{"formula": "Ga3AsSe3", "sg": "Cm", "xc": "r²SCAN+rVV10", "mean phonon frequency ⟨ω⟩ for Ga atoms [1/cm]": 176, "mean phonon frequency ⟨ω⟩ for As atoms [1/cm]": 191, "mean phonon frequency ⟨ω⟩ for Se atoms [1/cm]": 148}
{"formula": "tetragonal YAgCr2O8", "sg": "I-4m2, No. 119", "xc": "r2SCAN", "mean phonon frequency ⟨ω⟩ for Ag atoms [1/cm]": 94, "mean phonon frequency ⟨ω⟩ for Y atoms [1/cm]": 167, "mean phonon frequency ⟨ω⟩ for Cr atoms [1/cm]": 443, "mean phonon frequency ⟨ω⟩ for O atoms [1/cm]": 422}
{"formula": "PtSnSe4", "sg": "C2/m", "xc": "r²SCAN+rVV10", "mean phonon frequency ⟨ω⟩ for Pt atoms [1/cm]": 146, "mean phonon frequency ⟨ω⟩ for Sn atoms [1/cm]": 138, "mean phonon frequency ⟨ω⟩ for Se atoms [1/cm]": 162}
{"formula": "monoclinic BaSnO2", "sg": "P21/c, No. 14", "xc": "r2SCAN", "mean phonon frequency ⟨ω⟩ for Ba atoms [1/cm]": 89, "mean phonon frequency ⟨ω⟩ for Sn atoms [1/cm]": 148, "mean phonon frequency ⟨ω⟩ for O atoms [1/cm]": 325}
{"formula": "H2SeO4", "sg": "P212121", "xc": "r²SCAN+rVV10", "mean phonon frequency ⟨ω⟩ for H atoms [1/cm]": 1561, "mean phonon frequency ⟨ω⟩ for Se atoms [1/cm]": 316, "mean phonon frequency ⟨ω⟩ for O atoms [1/cm]": 449}
{"formula": "orthorhombic Ag2SO4", "xc": "r2SCAN", "mean phonon frequency ⟨ω⟩ for Ag atoms [1/cm]": 80, "mean phonon frequency ⟨ω⟩ for S atoms [1/cm]": 650, "mean phonon frequency ⟨ω⟩ for O atoms [1/cm]": 472}
{"formula": "cubic Hg2Zn2OF6", "sg": "Fd-3m, No. 227", "xc": "r2SCAN", "mean phonon frequency ⟨ω⟩ for Hg atoms [1/cm]": 85, "mean phonon frequency ⟨ω⟩ for Zn atoms [1/cm]": 201, "mean phonon frequency ⟨ω⟩ for O atoms [1/cm]": 352, "mean phonon frequency ⟨ω⟩ for F atoms [1/cm]": 271}
{"formula": "trigonal BiMnSbO6", "sg": "P-31c, No. 163", "xc": "r²SCAN+U", "mean phonon frequency ⟨ω⟩ for Bi atoms [1/cm]": 90, "mean phonon frequency ⟨ω⟩ for Mn atoms [1/cm]": 345, "mean phonon frequency ⟨ω⟩ for Sb atoms [1/cm]": 234, "mean phonon frequency ⟨ω⟩ for O atoms [1/cm]": 445}
{"formula": "tetragonal Ba2CuAuO4", "sg": "P4/mmm, No. 123", "xc": "r2SCAN", "mean vibrational frequency [1/cm]": 227, "Debye temperature from the first moment of the phonon density of states [K]": 436, "width of the widest forbidden frequency range between phonon bands [1/cm]": 23, "zero-point energy correction [meV/atom]": 42.3, "mass-specific isochoric heat capacity at 298 K [J/g·K]": 0.293}
{"formula": "tetragonal Ta5Sb4", "sg": "I4/m, No. 87", "xc": "r2SCAN", "mean phonon frequency ⟨ω⟩ for Ta atoms [1/cm]": 132, "mean phonon frequency ⟨ω⟩ for Sb atoms [1/cm]": 151}
{"formula": "monoclinic Zr2TeS3", "sg": "C2/m, No. 12", "xc": "r²SCAN+rVV10", "mean vibrational frequency [1/cm]": 192, "Debye temperature from the first moment of the phonon density of states [K]": 368, "width of the widest forbidden frequency range between phonon bands [1/cm]": 0, "zero-point energy correction [meV/atom]": 35.6, "mass-specific isochoric heat capacity at 298 K [J/g·K]": 0.339}
{"formula": "Ruddlesden–Popper Ba3Zr2O7", "xc": "r2SCAN", "mean phonon frequency ⟨ω⟩ for Ba atoms [1/cm]": 99, "mean phonon frequency ⟨ω⟩ for Zr atoms [1/cm]": 232, "mean phonon frequency ⟨ω⟩ for O atoms [1/cm]": 344}
{"formula": "Tl3Ca2USe6", "sg": "C2/m", "xc": "r²SCAN+rVV10", "mean vibrational frequency [1/cm]": 111, "Debye temperature from the first moment of the phonon density of states [K]": 212, "width of the widest forbidden frequency range between phonon bands [1/cm]": 6, "zero-point energy correction [meV/atom]": 20.6, "mass-specific isochoric heat capacity at 298 K [J/g·K]": 0.207}
{"formula": "monoclinic Ti4Ge3Si", "sg": "P21/m, No. 11", "xc": "r2SCAN", "mean vibrational frequency [1/cm]": 231, "Debye temperature from the first moment of the phonon density of states [K]": 442, "width of the widest forbidden frequency range between phonon bands [1/cm]": 41, "zero-point energy correction [meV/atom]": 42.9, "mass-specific isochoric heat capacity at 298 K [J/g·K]": 0.408}
{"formula": "cubic Ca6InO8", "sg": "Fm-3m, No. 225", "xc": "r2SCAN", "mean phonon frequency ⟨ω⟩ for Ca atoms [1/cm]": 221, "mean phonon frequency ⟨ω⟩ for In atoms [1/cm]": 167, "mean phonon frequency ⟨ω⟩ for O atoms [1/cm]": 350}
{"formula": "monoclinic AgAuS4", "sg": "P2/c, No. 13", "xc": "r2SCAN", "mean phonon frequency ⟨ω⟩ for Ag atoms [1/cm]": 69, "mean phonon frequency ⟨ω⟩ for Au atoms [1/cm]": 108, "mean phonon frequency ⟨ω⟩ for S atoms [1/cm]": 260}
{"formula": "rhombohedral CsK(ClO4)2", "sg": "R-3m, No. 166", "xc": "r2SCAN", "mean phonon frequency ⟨ω⟩ for Cs atoms [1/cm]": 53, "mean phonon frequency ⟨ω⟩ for K atoms [1/cm]": 116, "mean phonon frequency ⟨ω⟩ for Cl atoms [1/cm]": 646, "mean phonon frequency ⟨ω⟩ for O atoms [1/cm]": 473}
{"formula": "orthorhombic Ca3In2P4", "sg": "Pnnm, No. 58", "xc": "r2SCAN", "mean phonon frequency ⟨ω⟩ for Ca atoms [1/cm]": 165, "mean phonon frequency ⟨ω⟩ for In atoms [1/cm]": 122, "mean phonon frequency ⟨ω⟩ for P atoms [1/cm]": 240}
{"formula": "Li2HgGeSe4", "sg": "I-42m", "xc": "r²SCAN+rVV10", "mean phonon frequency ⟨ω⟩ for Li atoms [1/cm]": 348, "mean phonon frequency ⟨ω⟩ for Hg atoms [1/cm]": 57, "mean phonon frequency ⟨ω⟩ for Ge atoms [1/cm]": 202, "mean phonon frequency ⟨ω⟩ for Se atoms [1/cm]": 138}
{"formula": "delta-Al(OH)3", "xc": "r2SCAN", "mean phonon frequency ⟨ω⟩ for Al atoms [1/cm]": 415, "mean phonon frequency ⟨ω⟩ for O atoms [1/cm]": 492, "mean phonon frequency ⟨ω⟩ for H atoms [1/cm]": 1736}
{"formula": "monoclinic ZrSi2O6", "sg": "C2/c, No. 15", "xc": "r2SCAN", "mean phonon frequency ⟨ω⟩ for Zr atoms [1/cm]": 236, "mean phonon frequency ⟨ω⟩ for Si atoms [1/cm]": 591, "mean phonon frequency ⟨ω⟩ for O atoms [1/cm]": 512}
{"formula": "monoclinic MnPtPaO6", "sg": "C2/c, No. 15", "xc": "r2SCAN", "mean phonon frequency ⟨ω⟩ for Mn atoms [1/cm]": 244, "mean phonon frequency ⟨ω⟩ for Pt atoms [1/cm]": 183, "mean phonon frequency ⟨ω⟩ for Pa atoms [1/cm]": 135, "mean phonon frequency ⟨ω⟩ for O atoms [1/cm]": 433}
{"formula": "monoclinic BaCa(CO3)2", "sg": "P21/m, No. 11", "xc": "r2SCAN", "mean phonon frequency ⟨ω⟩ for Ba atoms [1/cm]": 95, "mean phonon frequency ⟨ω⟩ for Ca atoms [1/cm]": 226, "mean phonon frequency ⟨ω⟩ for C atoms [1/cm]": 1006, "mean phonon frequency ⟨ω⟩ for O atoms [1/cm]": 485}
{"formula": "orthorhombic K2Be(C2O4)2", "sg": "Pnma, No. 62", "xc": "r2SCAN", "mean phonon frequency ⟨ω⟩ for K atoms [1/cm]": 125, "mean phonon frequency ⟨ω⟩ for Be atoms [1/cm]": 711, "mean phonon frequency ⟨ω⟩ for C atoms [1/cm]": 963, "mean phonon frequency ⟨ω⟩ for O atoms [1/cm]": 513}